PET-MAD-S 1.6 (machine-learned potential) gives orthorhombic scandium monogermanide (ScGe) [Cmcm, no. 63] (-0.8% biaxial strain parallel to (001)) (remark: without LO-TO splitting) a top optical phonon of 263 cm⁻¹.
PET-MAD-S 1.6 (machine-learned potential) gives orthorhombic BeZnSeTe [Pmm2, no. 25] a volume of 22.6 Å³ per atom.
DFT (PBEsol) gives monoclinic Ba$_5$SnS$_6$ [C2/m, no. 12] a shear modulus (Hill average) of 25.30 GPa, a Young's modulus (Hill average) of 64.60 GPa, a Poisson's ratio (Hill average) of 0.277, a longitudinal speed of sound in a polycrystal of 4.251 km/s, a transverse speed of sound in a polycrystal of 2.362 km/s and an elastic Debye temperature of 250.8 K.
r2SCAN+SOC gives orthorhombic AlNb$_2$C$_2$ [Immm, no. 71] a density of states within about 0.2 eV of the Fermi level of 0.408 states/eV per atom.
PET-OMat-S (machine-learned potential) gives NiGeN2 [P63/mmc] an elastic constant C44 of 117.7 GPa, a Poisson's ratio (Hill average) of 0.246, a longitudinal speed of sound in a polycrystal of 6.980 km/s, a transverse speed of sound in a polycrystal of 4.049 km/s and an elastic Debye temperature of 611.3 K.
PET-MAD-S 1.6 (machine-learned potential) predicts that tetragonal Ga$_4$BP$_5$ [I$\bar{4}$, no. 82] has an elastic constant C44 of 80.48 GPa, a Poisson's ratio (Hill average) of 0.215, a Vickers hardness (empirical estimate) of 9.657 GPa, a longitudinal speed of sound in a polycrystal of 6.579 km/s, a transverse speed of sound in a polycrystal of 3.965 km/s and an elastic Debye temperature of 496.7 K.
r2SCAN meta-GGA predicts that In4NAs3 [Cm] has an energy of formation of -0.20 eV per atom.
DFT (PBEsol) gives tetragonal MgCdGe$_2$P$_4$ [I$\bar{4}$, no. 82] a long-wavelength refractive index (mean over directions) of 3.335.
DFT (PBEsol) predicts that CaMnSiCO6 [R3] has a net moment of 0.50 μB per atom.
optB88-vdW predicts that tetragonal CrFe$_2$ScN [P4/mmm, no. 123] (constrained to the MoFe$_2$ScN lattice) has a net moment of 0.29 μB per atom.
DFT-LDA gives tetragonal KSr$_2$AsO [P4/mmm, no. 123] a volume of 23.6 Å³ per atom.
DFT-LDA gives hexagonal boron nitride a lowest optical phonon at the zone centre (negative if imaginary) of 53.13 cm⁻¹.